tetragonal Sr2BiH (space group P4/mmm, No. 123) / PET-MAD-S 1.6 (machine-learned potential) / elastic constant C44 22.60 GPa / Poisson's ratio (Hill average) 0.182 / longitudinal speed of sound in a polycrystal 3.547 km/s / transverse speed of sound in a polycrystal 2.212 km/s / elastic Debye temperature 230.3 K
tetragonal TaRu2Co (space group P4/mmm, No. 123) / MACE-MPA-0 (machine-learned potential) / elastic constant C44 152.8 GPa / Poisson's ratio (Hill average) 0.316 / longitudinal speed of sound in a polycrystal 5.678 km/s / transverse speed of sound in a polycrystal 2.944 km/s / elastic Debye temperature 406.8 K
rhombohedral TiMoN2 (space group R-3m, No. 166) / MACE-MPA-0 (machine-learned potential) / elastic constant C44 142.0 GPa / Poisson's ratio (Hill average) 0.320 / longitudinal speed of sound in a polycrystal 7.730 km/s / transverse speed of sound in a polycrystal 3.980 km/s / elastic Debye temperature 617.8 K
α-tungstia (space group P4/nmm, No. 129) / PET-OMAD-S (machine-learned potential) / elastic constant C44 57.70 GPa / Poisson's ratio (Hill average) 0.269 / longitudinal speed of sound in a polycrystal 6.570 km/s / transverse speed of sound in a polycrystal 3.695 km/s / elastic Debye temperature 508.9 K [lab value: WO3 (phase not stated): Debye temperature = 380 K (1 to 55 K, calorimetric, heat capacity)]